DFT results

## Zr₃C in C2/m
r2SCAN+SOC results
electronic density of states near the Fermi level (within about 0.4 eV): 0.788 states/eV per atom

## Y₆Ge₂TeSe₃ in C2
LDA results
electronic density of states near the Fermi level (within about 0.4 eV): 0.321 states/eV per atom

## TaNb₂P₅ in Cmc2₁
LDA results
electronic density of states near the Fermi level (within about 0.4 eV): 0.453 states/eV per atom

## FeCoSn4 in I422
LDA results
electronic density of states near the Fermi level (within about 0.4 eV): 0.794 states/eV per atom
spin polarisation near the Fermi level: -27.24 %
maximum atom-resolved spin moment: 0.965 μB